With CHGNet 0.3.0+D3(BJ) (machine-learned potential), we obtain for ZrSe₂ in P3̄m1 a frequency of the lowest Γ-point optical mode (negative values denote imaginary frequencies) of 114.0 cm⁻¹.

With PET-OMat-S (machine-learned potential), we obtain for ZrHf₂Cr₃N₆ in Amm2 a frequency of the lowest Γ-point optical mode (negative values denote imaginary frequencies) of 101.0 cm⁻¹.